Crystal & Space group & Case & Functional & Result & experiment \\
\hline
KBiP2O7 & Cmcm & - & r2SCAN meta-GGA & total magnetic moment per atom 0.00 Bohr magnetons per atom & - \\
KNiCoF6 & P42/mmc & transition: Néel & r²SCAN+U fit to orders, Monte Carlo & Néel temperature from energy mapping 371 K & - \\
LiSnF3 & R-3, rhombohedral & - & HSE06+D3 & volume per atom 15.1 Å3/atom & - \\
AgBi2S3Cl & P21/m, monoclinic & - & r2SCAN meta-GGA & ρ_calc 6.59 g/cc; formation energy ΔEcp relative to the most competing phases 0 meV atom⁻¹; cohesive energy per atom 3.04 eV atom⁻¹ & - \\
CdPoO3 & Cc, monoclinic & - & DFT (PBEsol) & calculated direct gap Eg^dir 2.38 eV & - \\
Pb3I5Br & P-1, triclinic & - & DFT (PBE) & formation enthalpy -0.70 eV atom⁻¹ & - \\
NaMnTe2 & I212121, orthorhombic & - & r2SCAN meta-GGA & calculated direct gap Eg^dir 0.13 eV & - \\
Pd5Cu10Sn3 & I4mm, tetragonal & - & r2SCAN meta-GGA & formation enthalpy -0.14 eV atom⁻¹ & - \\
BaGeN2 & I-42d & - & HSE06 hybrid DFT & calculated band gap 3.69 eV & - \\
CsCrI3 (caesium chromium triiodide) & Pbcn, orthorhombic & - & r²SCAN+rVV10 & total magnetic moment per atom 0.00 Bohr magnetons per atom & - \\
spinel cobalt(II) chromite & - & - & DFT (PBE) & ρ_calc 5.17 g/cc; formation energy ΔEcp relative to the most competing phases 13 meV atom⁻¹; cohesive energy per atom 5.33 eV atom⁻¹ & density = 5.14 g/cm³ (cubic) \\
NaCu4As2 & P-3m1, trigonal & - & r2SCAN meta-GGA & formation enthalpy -0.16 eV atom⁻¹ & - \\
V2BO4 & Imm2, orthorhombic & - & DFT (PBE) & total magnetic moment per atom 0.00 Bohr magnetons per atom & - \\
BiB3S6 & P63/m, hexagonal & - & HSE06+D3 & calculated direct gap Eg^dir 2.77 eV; ρ_calc 3.15 g/cc & - \\
BaCoO2 & P3121, trigonal & - & r²SCAN+U & ρ_calc 5.63 g/cc; formation energy ΔEcp relative to the most competing phases -2 meV atom⁻¹ & - \\
YFe2O4 & P2/m & - & r²SCAN+U & ρ_calc 4.97 g/cc & - \\
Li2BaMnV2O8 & P-3, trigonal & - & r²SCAN+U & ρ_calc 4.15 g/cc; formation energy ΔEcp relative to the most competing phases -12 meV atom⁻¹ & - \\
Tl2AgAuS2 & P-1, triclinic & - & optB86b-vdW & formation enthalpy -0.22 eV atom⁻¹ & - \\
SiF & P-3m1 & - & r²SCAN+rVV10 & volume per atom 18.1 Å3/atom & - \\
PtSnBr6 & P1, triclinic & - & rev-vdW-DF2 & formation enthalpy -0.46 eV atom⁻¹ & - \\
SrHfO3 & Imma & - & HSE06 hybrid DFT & calculated band gap 5.64 eV & SrHfO3 (cubic perovskite, Pm-3m): band gap = 6.1 eV \\
LiMnAuAl & F-43m, cubic & - & r2SCAN meta-GGA & calculated band gap 0.00 eV & - \\
Na2LiCrF6 & P21/c, monoclinic & - & r²SCAN+U & formation enthalpy -3.12 eV atom⁻¹ & - \\
ZnFe2TcO6 & R3, rhombohedral & - & r2SCAN meta-GGA & total magnetic moment per atom 0.70 Bohr magnetons per atom & - \\